Simulation summary

AcHfPS2 (Pnma) by rev-vdW-DF2 -> E_form -1.70 eV per atom
Ca3SnTe4 (I4/mmm), (100) surface by r²SCAN+rVV10 -> surface energy per unit area 0.40 J m-2
Ti2GeO6 (Cc) by r²SCAN -> volumetric mass density 3.66 g/cc, atomisation energy per atom 6.10 eV per atom
Zn2AsBr (Pbam) by r²SCAN+rVV10 -> volumetric mass density 4.94 g/cc, atomisation energy per atom 2.47 eV per atom
KScSe2 (potassium scandium selenide) (R-3m) by HSE -> V/N 26.2 Å³/atom
Na2TaW5N8 (sodium tantalum tungsten nitride) (Pmmn) by r²SCAN -> V/N 10.5 Å³/atom
Ag24OS7Br8 (P-1) by r²SCANh -> calculated band gap 1.26 eV
Na4MgAl2SnO8 (C2) by r²SCAN -> E_form -2.46 eV per atom